According to r2SCAN+U, RbK2GdV2O8 (P-3m1) (remark: the magnetic order is undecided) has a maximum on-site magnetic moment of 6.85 μB, a magnetization of 0.34 T and a magnetic energy difference ΔE = E_other − EFM (lowest-energy other order) of 0.0 meV per magnetic atom.
At the phonons at Γ and the response to a field (r2SCAN+rVV10) level, BaSe₂S (P2₁, no. 4) (temperature: 600, bands: hse06, carriers: electrons, doping: 19) shows a static dielectric constant used in AMSET of 12.6 and a ħω_po of 19 meV.